Calculated properties

Calculations on an O atom (bonded to 3 In and 1 Zn; 3.69 Å from the defect) at interstitial H (charge -1; as H on metal; nearest metals Zn at 1.8 Å, In at 2.0 Å, Zn at 2.1 Å, Ga at 3.1 Å and Ga at 3.4 Å) in a-InGaZnO4 cooled at a rate of 3 × 10¹² K/s with r²SCAN (remark: such values missed their lab check; a learned potential made the glass; usually not the lowest form at this charge; includes a lasting rearrangement of the glass) yield a ¹⁷O quadrupole coupling constant (C_Q) of 2.51 MHz and a quadrupolar asymmetry of 0.72.